r2SCAN meta-GGA run on interstitial O in amorphous InGaZnO4, at a site where it rests at charge 0 as a peroxide ion, with O bonded to In at 2.16 Å, In at 2.40 Å, and O bonded to Ga at 1.86 Å, In at 2.24 Å (remark: a learned potential made the glass; not checked against measurements, and a related check on crystals missed; a single hole may be bound too weakly; one site in one model; the holes would rather be in the valence band) finished: effective electron correlation energy (U) = 0.39 eV
RPBE//rev-vdW-DF2 run on SiHF3 adsorbed on the silicon-terminated (021) face of the C49 polymorph of TiSi2 (a axis shortest, b axis longest) (remark: the same calculation in rev-vdW-DF2 missed its lab check) finished: Ead (negative = bound) = 0.06 eV, formation energy (gas-phase references: HF, SiH4, H2) = -3.46 eV
r2SCAN+rVV10 run on HfCp(NMe2)3 adsorbed on Si(100)-(2×1), with one OH and one H on each dimer, and every OH on the same side of the row, intact molecule, surface coverage 0.85 nm^-2 finished: minimum H-bond length, surface O-H···N (H···acceptor distance) = 1.76 Å, maximum adsorption-induced Hf–N bond length change = 0.051 Å, maximum adsorption-induced Hf–C bond length change = -0.046 Å, maximum adsorption-induced C–N bond length change = 0.019 Å
ωB97M-V without VV10//ωB97X-D3(BJ) run on gaseous LaCl2I, name: dichloroiodolanthanum (remark: not checked against measurements) finished: mean static electronic polarizability volume α′ = 16.4 Å3
HSE06 on r2SCAN geometries run on amorphous 1:1:2 indium-gallium-zinc oxide, In atom (bonded to 5 O; 3.95 Å from the defect) at interstitial H (charge -1; as H on metal; nearest metals Zn at 1.7 Å, Zn at 1.7 Å, Zn at 2.7 Å, In at 2.9 Å and Zn at 3.0 Å) (remark: such values missed their lab check, which had only other elements; a learned potential made the glass; usually not the lowest form at this charge; the sign means little, as η is near 1) finished: ¹¹⁵In quadrupolar coupling constant C_Q = -222 MHz
r2SCAN+rVV10//rev-vdW-DF2 run on solid Ni(C6H14PSe2)2 (C6H14PSe2 has SMILES CC(C)P(=[Se])([Se-])C(C)C), crystal of discrete molecules packed in P21/c, 2 f.u. in the primitive cell (remark: the same calculation in rev-vdW-DF2 missed its lab check on differences between like compounds) finished: E_sub (no ZPE or thermal corrections) = 169.3 kJ/mol, enthalpy change on sublimation at 298 K = 166.4 kJ/mol
PBE0-D3(BJ) on r2SCAN+rVV10 geometries run on hydrogenated a-SiCN containing 39 atom % H (Si36N22C28H54 supercell), reaction Si-N + H2O → Si-OH + H-N of one molecule with one Si-N bond, attack on the Si of one SiN4 unit, at a 1.79 Å bond selected for a low-lying product, leaving N shared by 3 Si at 112° and 127° to that bond (remark: the glass is a bond-switching model) finished: theoretical Eg (Γ point, unreacted cell without the molecule) = 5.46 eV, theoretical HOMO–LUMO gap of the reactant-complex cell at Γ = 5.34 eV, theoretical zone-centre energy gap of the cell at the reaction's saddle point = 5.47 eV, theoretical cell bandgap at the Γ point after the reaction = 5.45 eV
rev-vdW-DF2 run on AlClF2* -> AlF2* + Cl* on γ-TiAl(110) with Al termination finished: breaking Al-Cl bond distance at the TS = 3.05 Å, modulus of the imaginary harmonic frequency of the transition structure on a rigid slab = 80 cm-1, net QTAIM charge on the adsorbate in the transition state = -1.46 e, zero-point energy contribution to the forward activation barrier = -0.02 eV
r2SCAN+rVV10 run on freestanding ZrO2 membrane with (001) faces and 6 cation layers, derived from the tetragonal P42/nmc polymorph, Miller indices refer to a 3.6 × 3.6 × 5.2 Å cell, 1×2 supercell, clean surfaces (remark: not checked against measurements) finished: specific surface energy (mean of both faces) = 1.6 J m⁻², ΔE vs. bulk monoclinic (P21/c) = 503.9 meV per cation, E(parent bulk) − E(monoclinic P21/c bulk) = 60.9 meV per cation, absolute value of the vacuum-level discontinuity across the film = 0.00 eV
r2SCAN+rVV10 run on hydroxylated α-cristobalite SiO2(101) with 4.9 single silanols per nm², reaction O-AlMe(OiPr)* + H2O + H2O → O-Al(OH)(OiPr)* + CH4 + H2O (co-reactant's ligand exchange; following O-H* + AlMe2(OiPr) → O-AlMe(OiPr)* + CH4; the grafted Al is bonded to one O and one OH of the surface), 1.63 nm² surface cell finished: lower bound on the magnitude of the imaginary frequency at the transition state = 770 cm-1
LC-ωPBE-D3(BJ)/SMD//B3LYP-D4 run on aqueous-phase H2O2 oxidation of the SiH2(OH)-SiF3 cluster model of Si at its Si-Si bond, with 3 extra water molecules treated explicitly, 1 mol L⁻¹ etchant, oxidation via a multistep mechanism (remark: this method missed its lab check) finished: relative Gibbs energy of the pre-reactive complex (25 °C, separated reactants as zero) = 25.3 kJ/mol, Gibbs free energy difference ΔG at 25 °C of transition state 1 (Si-O formation accompanied by H transfer) with respect to the sum of the isolated reactants = 21.7 kJ/mol, Gibbs free energy of the intermediate (bond intact) relative to the separated reactants at 25 °C = 23.6 kJ/mol, free energy of the second transition state (Si–O bond forming, Si–Si and O–O bonds breaking, hydrogen transfer) with respect to the isolated reactants at 25 °C = 67.0 kJ/mol, ΔG of the product complex vs. separated reactants (25 °C) = -550.0 kJ/mol
B2GP-PLYP-D3(BJ)//ωB97X-D3(BJ) run on gas-phase ion-pair formation e⁻ + WF6(PMe3) → WF6⁻ + PMe3⁺ + e⁻ (remark: not checked against measurements) finished: 0 K thermochemical threshold energy = 5.37 eV